PBEsol on HSE06 geometries gives a C dangling bond (backed by three Si, a C adatom over a second-layer C) (charge 0; spin moment 1 μB; 0.4 Å into the amorphous SiO2 from the interface at the Si face (0001) of 4H-SiC; nearest its centre are C at 0.0 Å, Si at 2.0 Å and Si at 2.0 Å) in a stack of nitrogen-containing SiO₂ on the ±(0001) surfaces of 4H-SiC (remark: atoms' shifts narrowly missed their lab check; one small model of the interface) a change in initial-state C 1s binding energy caused by the defect at one atom 0.0 Å from its centre of 0.26 eV, a mean initial-state Si 2p core-level shift (CLS) in binding energy due to the defect for 3 atoms at 2.0 Å from its centre of 0.02 eV, a change in initial-state C 1s binding energy caused by the defect at one atom 2.2 Å from its centre of 0.43 eV, a change in initial-state O 1s binding energy caused by the defect at one atom 3.0 Å from its centre of -0.08 eV, a change in initial-state C 1s binding energy caused by the defect at one atom 3.4 Å from its centre of 0.03 eV and a mean initial-state C 1s core-level shift (CLS) in binding energy due to the defect for 5 atoms at 3.5 Å from its centre of 0.01 eV.